We ran r2SCAN+rVV10 on the reaction [C11H19O2]* + Ru(tmm)(CO)3 → [C11H19O2]Ru(tmm)(CO)2* + CO (Ru(tmm)(CO)3 = tricarbonyl(trimethylenemethane)ruthenium) at a full inhibitor layer of 2,2,6,6-tetramethyl-3,5-heptanedione (enol) (bound by Hthd + NH2* → C11H19O2* + NH3; 1.7 per nm²), less one molecule per cell, on amorphous Si3N4 surface with 4.3 NH2 nm⁻² and 4.3 NH nm⁻² (1.16 nm² supercell) (remark: not checked against measurements; its edge-sharing tetrahedra may be unusually reactive; one patch of a glass that a learned potential made; the reference layer relaxed to a lower form; the slab has a lower form) and found that its reaction energy with the products still adsorbed, referenced to the separated reactants is 1.22 eV and its energy of the separated products relative to the separated reactants is 1.24 eV. We ran r2SCAN+rVV10 on substitutional F on the P site in freestanding single-layer black phosphorus (remark: not checked against measurements) and found that its formation energy when neutral (from F2 gas and black P) is -1.66 eV and its formation energy when neutral (with P from the monolayer itself and the rest from the elements) is -1.57 eV. When a C atom (bonded to 3 H and S) of intact adsorbed MeSO3H on O-precovered Ru(0001) (0.25 ML, hcp sites, 2×2) (coverage = 0.99/nm2) is calculated with RPBE ΔSCF on r2SCAN+rVV10 geometries (remark: not checked against measurements; at best metastable, as a reacted form is lower), the core-level C 1s binding-energy shift (relative to C bonded to 3 H and S in gaseous MeSO3H, after adding the adsorbate-free surface's work function) is -1.59 eV. We ran rev-vdW-DF2 on the sublimation Al2(C7H10F6NO2)2(Me)4(s) → Al2(C7H10F6NO2)2(Me)4(g) (C7H10F6NO2 has SMILES COCCNCC([O-])(C(F)(F)F)C(F)(F)F) (molecular solid, P21/c, 2 f.u. per primitive cell, assumed isostructural with the indium analogue) (remark: this method missed its lab check on differences between like compounds; this functional's sublimation energies depend on the pseudopotentials) and found that its magnitude of the static lattice energy (vibrations neglected) is 157.7 kJ mol⁻¹, its molar enthalpy of sublimation at T = 298 K is 153.0 kJ mol⁻¹, its cohesive energy of the crystal relative to unrelaxed molecules is 172.7 kJ mol⁻¹ and its single-molecule energy change on optimisation in vacuo from the solid-state geometry is -15.0 kJ mol⁻¹. We ran DD-PBE0 on interstitial molecular O2 in amorphous In-Ga-Zn-O with In:Ga:Zn of 10:1:1 (cavity-adjacent position occupied in the 0 charge state by spin-triplet O2, both O atoms uncoordinated by metal) (remark: a learned potential made the glass; not checked against measurements, and a related check on crystals missed; one site in one model) and found that its (0/1−) charge transition level below the CBM is 0.63 eV. We ran r²SCAN on an As_N-H_i pair in GaN (gallium nitride) (Cs geometry, charge q = -1) and found that its shortest H–Ga bond length at the defect is 1.615 Å and its net integrated spin magnetization is 0 μB. We ran r2SCAN+rVV10//rev-vdW-DF2 on CH2CHCH2/IrSi(011), Si-terminated (axes b < a < c) (surface cell area 1.57 nm²) (remark: not checked against measurements) and found that its adlayer formation energy per adsorbate at 0.6/nm², with gaseous CH4 and H2 as reference states is 1.91 eV and its adlayer formation energy per adsorbate at 7.6/nm², with gaseous CH4 and H2 as reference states is 3.28 eV. We ran transition-state theory with Eckart tunneling on ωB97M-V//ωB97X-D3(BJ) on the gas-phase ligand exchange Si(CH3)3(N(CH3)2) + Zn(C2H5)2 → Si(CH2CH3)(CH3)3 + Zn(N(CH3)2)(C2H5) (remark: not checked against measurements) and found that its log10 of the per-collision reaction probability at 100 °C in the high-pressure limit is -25.9, its log10 of the per-collision reaction probability at 200 °C in the high-pressure limit is -22.2, its log10 of the per-collision reaction probability at 300 °C in the high-pressure limit is -19.7 and its log10 of the per-collision reaction probability at 400 °C in the high-pressure limit is -18.0. We ran PBEsol ΔSCF on r2SCAN geometries on interstitial H next to interstitial H in wurtzite BeO (space group P63mc) (charge 0, atom: Be with 1 H at 1.61 Å and 4 O at 1.62 to 1.72 Å, 1.6 Å from the defect) (remark: such values missed their lab check, which had only other elements) and found that its ΔBE(Be 1s) vs. defect-free bulk is 0.42 eV. When the reaction SiHCl3(g) → SiHCl2* + Cl* (dissociative adsorption; the two halves go to facing atoms of two dimer rows) at whichever two nearby dimer atoms give the lowest path (bare Ge and bare Ge) on clean Ge(001)-(2×1) under +1.5% biaxial strain (2.64 nm² surface cell) is calculated with transition-state theory on rev-vdW-DF2//r2SCAN+rVV10 (remark: r2SCAN+rVV10 missed its lab check on barriers), the log10 of the number of barrier crossings per second per free site from the gas at 1 Torr, 300 °C is 3.0, the log10 of the number of barrier crossings per second per free site from the gas at 1 Torr, 400 °C is 2.7, the log10 of the number of barrier crossings per second per free site from the gas at 1 Torr, 500 °C is 2.5, the log10 k_ads→TS (k in s⁻¹) at 300 °C is 11.1, the log10 k_ads→TS (k in s⁻¹) at 400 °C is 11.2 and the log10 k_ads→TS (k in s⁻¹) at 500 °C is 11.3. When a vanadium-on-aluminum substitution in AlN (aluminum nitride) (defect conc. 1E20/cm³, zero charge, 2 unpaired e⁻) is calculated with r2SCAN + T-matrix and Boltzmann transport (remark: this method missed its lab check; leaves out scattering by the defect's spin or reorientation), the 300 K lattice thermal conductivity k⊥c is 196 W/m-K and the c-axis lattice thermal conductivity κL at 300 K is 184 W/m-K. When Zr on Si's site in GeSi3 (space group P-4m2) (an ordered alloy, on the 2g site with 2 Si + 2 Ge neighbours at a mean 2.38 Å) is calculated with HSE (remark: this method missed its lab check), the only stable charge state q is 0.00 e.